{"formula": "Ag23PbCdO32P7", "sg": "P1", "case": "(01-1) surface", "xc": "r2SCAN meta-GGA", "remark": "perhaps lowered by a distortion", "E_surf [J m-2]": 0.53}
{"formula": "alpha-quartz SiO2", "xc": "r2SCAN meta-GGA", "splitting between the lowest and next conduction bands at the conduction band minimum [eV]": 3.49, "minimum VB1–VB2 splitting over states near the VBM [eV]": 0.05, "m_h* along the lightest direction [m_0]": 2.42, "m_h* along the heaviest direction [m_0]": 9.59, "energy separation between the VBM and the opposite-spin valence band edge [eV]": 0.00, "separation ΔE between the top valence band and the next lower band at the hole band edge [eV]": 0.44}
{"formula": "Ra4GeTe2", "sg": "I-42d", "xc": "r2SCAN+rVV10", "bulk elastic modulus [GPa]": 26}
{"formula": "Sn3Sr2Ba2O10", "sg": "Cmce", "case": "(010) surface, slab: large", "xc": "the study of adsorption in HSE06+D4 (starting from r2SCAN+rVV10's structures)", "ΔE_ads(CO) at the HSE06-D4 level [eV]": -0.82}
{"formula": "CaNaSb", "sg": "P-62m", "xc": "r2SCAN+rVV10", "modulus of rigidity (G) [GPa]": 26, "modulus of elasticity [GPa]": 63}
{"formula": "Mg3GeS4", "sg": "Pmmn", "xc": "HSE06 hybrid DFT", "net spin moment [Bohr magnetons per atom]": 0.00}
{"formula": "CuNiSr", "sg": "P-3m1", "xc": "DFT (PBEsol)", "density ρ [g/cm3]": 5.16, "E_compound − E_competing phases [meV/atom]": 153, "total density of states (TDOS) at E_F [per eV per atom]": 0.80}
{"formula": "Sc8Rb3S12", "sg": "P-3m1", "case": "(0001) surface", "xc": "r2SCAN+rVV10", "E_surf [J m-2]": 0.48}
{"formula": "SnRu4Ta2Ge", "sg": "P-3m1", "xc": "r2SCAN meta-GGA", "net spin moment [Bohr magnetons per atom]": 0.00}
{"formula": "Mo6Co5Si2", "sg": "C2/m", "xc": "r2SCAN meta-GGA", "ΔE_f [eV/atom]": -0.20}
{"formula": "Cu3PS4", "sg": "P-43m", "xc": "the study of doping limits (r2SCAN, against HSE06's band edges)", "p-type pinning energy relative to the VBM [eV]": -0.90, "depth of the n-type pinning level below the bottom of the conduction band [eV]": -0.09}
{"formula": "Ba4Sb2Te", "sg": "Cc", "xc": "r2SCAN+rVV10", "mean atomic volume [Å3/atom]": 40.7}
{"formula": "Nb4Zr2Sc4GeC8", "sg": "P2/m", "xc": "revTPSS", "mean atomic volume [Å3/atom]": 13.7}
{"formula": "ScSnO2", "sg": "R-3m", "case": "(0001) surface", "xc": "r2SCAN meta-GGA", "E_surf [J m-2]": 0.44}
{"formula": "CrZn3N4", "sg": "Pmn2_1", "xc": "r2SCAN meta-GGA", "density ρ [g/cm3]": 5.60, "E_compound − E_competing phases [meV/atom]": -36, "cohesive energy E_c [eV/atom]": 3.65}
{"formula": "Bi17GdAs6Te18", "sg": "P1", "xc": "r2SCAN+rVV10", "density ρ [g/cm3]": 7.63, "cohesive energy E_c [eV/atom]": 2.85}
{"formula": "Bi6PbBa5O17F", "sg": "P1", "xc": "r2SCAN meta-GGA", "net spin moment [Bohr magnetons per atom]": 0.00}
{"formula": "Ca5TeSe4", "sg": "R-3m", "xc": "r2SCAN+rVV10", "bulk elastic modulus [GPa]": 51}
{"formula": "TaMnB", "sg": "Pnma", "xc": "r2SCAN meta-GGA", "bulk elastic modulus [GPa]": 242}
{"formula": "YLa2Sr2BaTe6", "sg": "P-4m2", "xc": "r2SCAN+rVV10", "bulk elastic modulus [GPa]": 47}
{"formula": "PaSr2N3", "sg": "C2/m", "xc": "r2SCANh", "net spin moment [Bohr magnetons per atom]": 0.00}
{"formula": "Sr3Si2O7", "sg": "P2_1/c", "xc": "r2SCAN meta-GGA", "density ρ [g/cm3]": 3.90, "E_compound − E_competing phases [meV/atom]": 7, "cohesive energy E_c [eV/atom]": 6.16}
{"formula": "Zr2CuO5", "sg": "P-1", "xc": "r2SCAN+U+rVV10", "modulus of rigidity (G) [GPa]": 57, "modulus of elasticity [GPa]": 152}
{"formula": "CrFe3La2Ba4O12F2", "sg": "Pmma", "xc": "r2SCAN+U", "mean atomic volume [Å3/atom]": 14.2}
{"formula": "EuBi17Sb6Se35Br", "sg": "Pm", "xc": "r2SCAN+rVV10", "modulus of rigidity (G) [GPa]": 10, "modulus of elasticity [GPa]": 27}
{"formula": "Ga4RhRuNa2", "sg": "P4/mmm", "xc": "DFT (PBEsol)", "density ρ [g/cm3]": 6.38, "E_compound − E_competing phases [meV/atom]": 145, "total density of states (TDOS) at E_F [per eV per atom]": 0.36}
{"formula": "Hf3Rb2Te7", "sg": "P6_3/m", "case": "(0001) surface", "xc": "r2SCAN+rVV10", "E_surf [J m-2]": 0.34}
{"formula": "BiLaGeO6", "sg": "P312", "xc": "r2SCAN+rVV10", "modulus of rigidity (G) [GPa]": 56, "modulus of elasticity [GPa]": 148}
{"formula": "In2Sc4O9", "sg": "P-3c1", "case": "(01-12) surface", "xc": "r2SCAN meta-GGA", "semilocal ionisation potential IP = E_vac − E_V [eV]": 6.10, "CBM depth below vacuum (semi-local functional) [eV]": 1.66}
{"formula": "WTaC2", "sg": "P6_3/mmc", "case": "(10-13) surface", "xc": "r2SCAN meta-GGA", "electron work function [eV]": 3.95}
{"formula": "PdNbTa10", "sg": "P4/mmm", "xc": "r2SCAN meta-GGA", "mean atomic volume [Å3/atom]": 17.7}
{"formula": "Zn2Cd2PS2Br", "sg": "P2_1", "xc": "r2SCANh", "net spin moment [Bohr magnetons per atom]": 0.00}